HfS$_{2}$ in R$\bar{3}$m, nanosheet, 1 layer; r²SCAN+D3(BJ); hole mass (harmonic mean over directions): 0.267 m_e
Ga$_{2}$Rb$_{2}$As$_{2}$O in C2/m; r2SCAN (remark: doubtful); hole mass (harmonic mean over directions): 0.403 m_e
ZnLiRbS$_{2}$ in I$\bar{4}$m2; HSE06 (remark: doubtful); hole mass (harmonic mean over directions): 0.860 m_e
Ba4Cu8Te3Se5 in Pm; PBEsol; hole mass (harmonic mean over directions): 0.265 m_e; energy of mixing from BaCu2Te2 and BaCu2Se2 in the Pnma structure: 19.52 meV/atom
Ga$_{2}$MgSe$_{2}$Te$_{2}$ in C2; r2SCAN; hole mass (harmonic mean over directions): 0.354 m_e; shear modulus (Hill average): 18.49 GPa; Young's modulus (Hill average): 46.95 GPa; Poisson's ratio (Hill average): 0.270; longitudinal speed of sound in a polycrystal: 3.530 km/s; transverse speed of sound in a polycrystal: 1.981 km/s
SrScAgTe2Se in Cmc21; PBEsol; hole mass (harmonic mean over directions): 0.280 m_e; median energy of the optical transitions: 3.161 eV; energy of mixing from SrScAgTe3 and SrScAgSe3 in the Cmcm structure: 13.15 meV/atom
In4P3As in P3m1; r²SCAN+D3(BJ)-ATM; hole mass (harmonic mean over directions): 0.170 m_e
UO2F2 in R-3m, sheet, 4 layers; SOGGA; hole mass (harmonic mean over directions): 4.773 m_e
Hg$_{2}$Cd$_{5}$MgSe$_{8}$ in Cm; WC (remark: doubtful: the gap is so narrow that the bands may be inverted); hole mass (harmonic mean over directions): 0.087 m_e
Ga$_{4}$Te$_{5}$Se in P1; PBEsol; hole mass (harmonic mean over directions): 0.216 m_e; energy of mixing from Ga2Se3 and Ga2Te3 in the Cc structure: 5.117 meV/atom
CdCa$_{2}$I$_{6}$ in P$\bar{3}$1m; rVV10; hole mass (harmonic mean over directions): 0.582 m_e; shear modulus (Hill average): 8.17 GPa; Young's modulus (Hill average): 21.15 GPa; elastic constant C11: 34.16 GPa; elastic constant C12: 11.66 GPa
ZnMgSe$_{2}$ in Cmmm; r2SCAN; hole mass (harmonic mean over directions): 0.671 m_e
SnGeSb$_{4}$Te$_{8}$ in C2/m, nanosheet, 1 layer; rev-vdW-DF2; hole mass (harmonic mean over directions): 0.371 m_e
TiRhCuSn in F-43m; HISS+SOC (remark: doubtful: the gap is so narrow that the bands may be inverted); hole mass (harmonic mean over directions): 0.530 m_e
Zn$_{2}$MgSe$_{3}$ in I$\bar{4}$m2; PBEsol+D3; hole mass (harmonic mean over directions): 0.307 m_e
SiGe3C4 in Cm; PBEsol; hole mass (harmonic mean over directions): 0.513 m_e; energy of mixing from SiC and GeC in the P63mc structure: 8.455 meV/atom